| crystal | symmetry | system | functional | remark | result |
|---|---|---|---|---|---|
| ordered In0.375Sc0.625N | P3m1 | constrained to the In3Ga5N8 lattice | DFT (PBEsol) | - | effective mass of electrons 0.31 m_0 |
| Zn4S3Te | Cm | - | HSE06@PBE | - | calculated band gap 1.69 eV |
| GePb2C2 | R3m | - | rev-vdW-DF2 | - | E_f 0.81 eV per atom |
| I2N2Pd3Y | Cc | ε_biax = -3% in the (001) plane | DFT (PBE) | - | calculated band gap 0.00 eV |
| GeLi4MgO4 | C2/m | - | DFT (PBEsol) | - | minimum first-shell coordination distance d_min of Li 1.912 Å; longest center-to-vertex distance in the Li coordination polyhedron 2.200 Å |
| tetragonal CsO2 | I4/mmm | at 4 GPa | DFT (PBEsol) | - | DOS within ~0.2 eV of EF 2.005 states/eV per atom; average electron speed at the Fermi level 1.180 10⁵ m/s |
| tin lead germanide (Sn4PbGe3) | Pm | - | GFN1-xTB (tight binding) | without LO-TO splitting | maximum zone-center phonon frequency (no LO-TO splitting) 257 cm-1 |
| lanthanum chromium carbide (La2CrC4) | Ibam | - | DFT (PBE) | - | cell length a 7.823 Å; b-axis lattice constant 10.46 Å; length of lattice vector c 5.269 Å |
| ordered Cd0.5Zn0.5In2O4 | F-43m | - | SevenNet-0 (machine-learned potential) | - | E_f -1.51 eV per atom |
| lead indium zirconium oxide (PbIn2ZrO6) | R32 | under 4.5 GPa pressure | GLLB-SC | - | calculated minimum direct energy gap 3.933 eV |
| MnFeCoNi5 | Pmm2 | +1.2% biaxial strain in the (001) plane | DFT (PBEsol) | - | DOS within ~0.2 eV of EF 0.820 states/eV per atom; spin polarization near the Fermi level -15.35 %; maximum atom-resolved spin moment 3.107 μ_B; strain energy per atom 2.518 meV per atom; avg. in-plane stress (+ = tension) 2.987 GPa |
| ordered CdSe0.5Te0.5 | P3m1 | +3% (0001) biaxial strain, out-of-plane dimension fixed | PET-OMat-S (machine-learned potential) | - | lowest ω_opt(Γ) (< 0 if imaginary) 34.86 cm-1 |
| ScAl2 intermetallic | Fd-3m | constrained to the ScCo2 lattice | PET-OMat-S (machine-learned potential) | - | Hill-averaged shear modulus GH 153.6 GPa; Young's modulus E in the Hill approximation 381.3 GPa; elastic stiffness coefficient c11 453.7 GPa; elastic stiffness coefficient c12 142.0 GPa; elastic stiffness coefficient c44 152.1 GPa; Poisson's ratio (Voigt–Reuss–Hill average) 0.241 |
| Co2Pd3Zn8 intermetallic | I-43m | - | DFT (PBE) | - | magnetization M 0.00 μB/atom |
| W2Sn2S5Te3 | P3m1 | +0.5% biaxial strain in the (0001) plane | r2SCAN+D3(BJ) | - | atomic volume 22.9 A^3/atom |
| magnesium zirconium oxide (Mg3Zr2O7) | Cmc21 | - | DFT (PBEsol) | doubtful | hole eff. mass (directional harmonic avg.) 2.665 m_0 |
| InB2AlN4 | P3m1 | - | DFT (PBEsol) | - | K0 216 GPa |
| zirconium platinum nickel silicide (ZrPtNi2Si4) | Pm | +3% shear, axes [010] and [001] | optB88-vdW | - | DOS within ~0.2 eV of EF 0.393 states/eV per atom |
| wurtzite AsB | - | ε_biax = -2.4% in the (0001) plane | DFT (PBE) | - | strain energy per atom 19.14 meV per atom; avg. in-plane stress (+ = tension) -9.585 GPa |
| CoCu4 | R-3m | - | DFT (PBEsol) | - | DOS within ~0.2 eV of EF 0.569 states/eV per atom; spin polarization near the Fermi level -45.73 %; maximum atom-resolved spin moment 1.631 μ_B |
| GeSbScSe4 | Cmme | - | PET-OMat-S (machine-learned potential) | - | lowest ω_opt(Γ) (< 0 if imaginary) -136.9 cm-1 |
| CdInGaO4 | Imma | -0.75% biaxial strain in the (100) plane | HSE06@PBE | - | calculated minimum direct energy gap 2.452 eV |
| hafnium titanium nitride (HfTi6N7) | C2/m | uniaxially strained by -1.6% along [001] | revPBE | - | DOS within ~0.4 eV of EF 0.401 states/eV per atom |
| CHfNZr | R3m | -3.6% (10-10) biaxial strain, out-of-plane dimension fixed | DFT (PBEsol) | - | calculated band gap 0.00 eV |